{"formula": "bare Pd(111)", "case": "ordered monolayer of the phosphonic acid C18H39O3P (R-PO(OH)2 → RPO3H* + ½ H2, R = octadecyl), 4.36 molecules per nm², 2 per cell", "xc": "rev-vdW-DF2", "remark": "not checked against measurements; r2SCAN+rVV10's magnetism here may be an artefact", "φ (uncoated substrate) [eV]": 5.57}
{"formula": "amorphous Ga-Zn oxide (Ga:Zn = 1:2)", "case": "Zn atom (bonded to 4 O; 3.33 Å from the defect) at an O vacancy with one H 3.9 Å away (charge -1; as H on metal; the missing O was bonded to 1 Ga and 3 Zn; the metals nearest to the vacant site are Zn at 1.5 Å, Zn at 1.6 Å, Zn at 1.8 Å, Zn at 2.0 Å and Zn at 3.3 Å)", "xc": "HSE06 on r2SCAN geometries", "remark": "such values missed their lab check; a learned potential made the glass; metals trap two of the electrons, and in HSE06 such forms are almost never as stable as charge +1", "electric quadrupole interaction constant C_Q(⁶⁷Zn) [MHz]": 12.4}